{"formula": "H interstitial defect in the vicinity of the nitrided SiO2/4H-SiC{0001} polar-face interface", "case": "in amorphous SiO2, 0.3 Å from interface 2 (nitrided SiO2 on C-face 4H-SiC(000-1)), bonded to 1 N for q = +1 and 1 C for q = -1", "xc": "TASK", "remark": "one site in one model; includes a wider rearrangement of the stack; its rebonding leaves an atom further out short of a bond; the same calculation in HSE06 missed its lab check", "(+1/-1) charge transition level above the VBM of 4H-SiC [eV]": 1.01}